Calculated properties

Crystal & Symmetry & Method & Remark & Result \\
\hline
tetragonal YLa$_4$Se$_5$ & I4/m, #87 & r²SCAN+rVV10 & - & formation energy from the elements -2.22 eV per atom \\
Pd3Zn2In2 & C2/m & r2SCAN meta-GGA & - & absorptive part of the interband relative permittivity at 3 eV 9.7; absorptive part of the interband relative permittivity at 5 eV 6.5 \\
orthorhombic USr$_2$N$_3$ & Fddd, #70 & r2SCAN meta-GGA & - & distance to the convex hull 0.0 meV atom⁻¹; cohesive energy (E$_{coh}$) 5.29 eV per atom; ρ 7.46 g/cm³; heat of formation with spin-orbit effects included -1.410 eV per atom \\
monoclinic BiTbBr$_6$ & C2, #5 & HSE06 hybrid DFT & 4f levels left out & calculated E$_{gap}$ 4.39 eV \\
monoclinic In$_2$Na$_2$TeS$_3$ & C2, #5 & HSE06 hybrid DFT & - & calculated direct band gap 2.73 eV; calculated band-gap energy (incl. SOC) 2.67 eV; calculated min. direct gap (incl. SOC) 2.67 eV \\
tetragonal Rb$_3$NbO$_8$ & I$\bar{4}$2m, #121 & r2SCAN meta-GGA & - & density-of-states mass of conduction electrons 2.7 m₀; effective conduction band density of states (300 K) 1.1e+20 cm^-3; energy distance from the lowest conduction band to the next 0.65 eV; effective mass of holes 6.8 m₀; hole density-of-states effective mass 10 m₀; 300 K effective density of valence-band states N$_V$ 7.9e+20 cm^-3 \\
tetragonal Ba$_3$SiO$_5$ & I4/mcm, #140 & r²SCAN + spin-orbit coupling & - & valence-band spin-splitting energy 0.00 meV; k-linear spin-splitting coefficient of the valence band 0.00 eV Å; SOC-induced conduction-band spin splitting 0.00 meV; spin-splitting parameter α of the conduction band 0.00 eV Å \\
La2Pt4ZnSi3 & P-4m2 & r2SCAN meta-GGA & - & absorptive part of the interband relative permittivity at 3 eV 9.5; absorptive part of the interband relative permittivity at 5 eV 8.2 \\
orthorhombic CuTlCs$_2$Br$_4$ & Cmcm, #63 & r²SCAN+rVV10 & - & distance to the convex hull 123 meV atom⁻¹; cohesive energy (E$_{coh}$) 2.99 eV per atom; ρ 3.86 g/cm³; heat of formation with spin-orbit effects included -1.219 eV per atom \\
monoclinic MgCuAs$_2$O$_7$ & P2$_1$/c, #14 & r²SCAN+U & - & electron occupation of the 2p subshell per oxygen atom 5.1; normalized first moment of the occupied O 2p projected density of states about the VBM -2.56 eV \\
monoclinic AlAg$_2$Ca$_8$ & C2/m, #12 & r2SCAN meta-GGA & - & absorptive part of the interband relative permittivity at 3 eV 2.9; absorptive part of the interband relative permittivity at 5 eV 2.8 \\
cubic ZnAuNiTi & F$\bar{4}$3m, #216 & r2SCAN meta-GGA & - & absorptive part of the interband relative permittivity at 0.5 eV 77; absorptive part of the interband relative permittivity at 0.75 eV 41; absorptive part of the interband relative permittivity at 1 eV 20; absorptive part of the interband relative permittivity at 1.25 eV 12; absorptive part of the interband relative permittivity at 1.5 eV 13; absorptive part of the interband relative permittivity at 2 eV 20 \\
orthorhombic Mo$_8$W$_3$Ta & Immm, #71 & r2SCAN meta-GGA & - & abs. cross section per particle volume (small sphere in water, 400–700 nm) 9.4 μm²/μm³; abs. cross section per particle volume (small sphere in water, 700–1350 nm) 4.4 μm²/μm³ \\
monoclinic LiCm(CN$_2$)$_2$ & P2$_1$/m, #11 & r2SCAN meta-GGA & - & average QTAIM atomic volume of Li 3.1 Å³; average Bader volume of Cm 17.4 Å³; average QTAIM atomic volume of C 6.2 Å³; average QTAIM atomic volume of N 15.7 Å³ \\
monoclinic Nb$_4$BSe$_5$ & C2/m, #12 & r2SCAN meta-GGA & - & absorptive part of the interband relative permittivity at 0.5 eV 14; absorptive part of the interband relative permittivity at 0.75 eV 7.6; absorptive part of the interband relative permittivity at 1 eV 8.7; absorptive part of the interband relative permittivity at 1.25 eV 14; absorptive part of the interband relative permittivity at 1.5 eV 18; absorptive part of the interband relative permittivity at 2 eV 17 \\
GdAu2In & Fm-3m & r2SCAN meta-GGA & - & shortest Au–In distance 3.03 Å; shortest Gd–Au distance 3.03 Å \\